Simulation summary

BaCaCrF7 in P2/c by r²SCAN+U -> m_h* (3° from a) 23 m_e, b-axis hole effective mass 46 m_e
Tb2Co3Ge5 in Ibam by DFT-r2SCAN -> Tb 5d PDOS at E_F (states/eV/Tb atom) 0.48, Co 3d PDOS at E_F (states/eV/Co atom) 0.75, Ge 4s PDOS at E_F (states/eV/Ge atom) 0.029, Ge 4p PDOS at E_F (states/eV/Ge atom) 0.23
SnP4O11 in Cmce by DFT-r2SCAN -> nearest-neighbour P–O distance 1.46 angstrom, nearest-neighbour Sn–O distance 2.21 angstrom
Sc3Hf3FeTe2 in Amm2 by DFT-r2SCAN -> single-crystal elastic constant C11 126 GPa, single-crystal elastic constant C12 60.0 GPa, single-crystal elastic constant C13 55.0 GPa, single-crystal elastic constant C22 156 GPa, single-crystal elastic constant C23 81.1 GPa, single-crystal elastic constant C33 162 GPa
Sc10Ga3Ge3 in P-62m by DFT-r2SCAN -> atomic volume 20.6 Å^3/atom
MgCr4S8 in F-43m by DFT-r2SCAN -> total magnetic moment per atom 0.77 μB per atom
Ta15Ru in Pm-3m by DFT-r2SCAN -> heat of formation -0.07 eV atom⁻¹
Cr3GeN in P-4m2 by DFT-r2SCAN -> principal EFG component V_zz at the Ge site 2.48 ×10²¹ V/m², electric field gradient asymmetry η at the germanium nucleus 0.00, size of the Ge NMR quadrupolar coupling C_Q 11.8 MHz, highest nuclear quadrupole resonance frequency of germanium 1.96 MHz, principal EFG component V_zz at the N site -0.51 ×10²¹ V/m², electric field gradient asymmetry η at the nitrogen nucleus 0.00
BaRh3In2 in P6/mmm by DFT-r2SCAN -> wavelength of the reflectance dip 700 nm, minimum reflectance of the dip 53 %
Ti4NiIr in P4/mmm by DFT-r2SCAN -> electronic DOS at the Fermi energy 0.57 per eV per atom
Rb2(H6TeO6)(SO4) in P2_1/c by r²SCAN shifted to the HSE06 gap -> refractive index at 589 nm nearly normal to the ab plane 1.57, n (λ = 589 nm, E at 7° to a) 1.58, refractive index along the b axis at 589 nm 1.58
Sr2MnO3Br in P4/nmm by r²SCAN+U+rVV10 -> principal EFG component V_zz at the Mn site -3.87 ×10²¹ V/m², electric field gradient asymmetry η at the manganese nucleus 0.00, size of the Mn NMR quadrupolar coupling C_Q 30.9 MHz, highest nuclear quadrupole resonance frequency of manganese 9.27 MHz, principal EFG component V_zz at the Br site 2.04 ×10²¹ V/m², electric field gradient asymmetry η at the bromine nucleus 0.00
Pb4Zn2Si3O11(SO4) in P21 by DFT-r2SCAN -> density of states effective mass for electrons 2.1 m_e, effective density of states at the conduction band edge at room temperature 7.6e+19 cm^-3, energy separation to the next conduction band 0.14 eV, hole effective mass 2.2 m_e, hole DOS mass m_dh 2.1 m_e, effective valence band density of states (300 K) 7.8e+19 cm^-3
RbZnPuTe3 in Cmcm by r²SCAN+rVV10 -> VBM offset between the two spin channels 0.67 eV, onset of opposite-spin states above the bottom of the conduction band 1.08 eV
Sr8NiAu2 in C2/m by DFT-r2SCAN -> atomic volume 41.4 Å^3/atom
Li3CmS3 in R-3 by DFT-r2SCAN -> size of the S NMR quadrupolar coupling C_Q 2.53 MHz, highest nuclear quadrupole resonance frequency of sulfur 1.28 MHz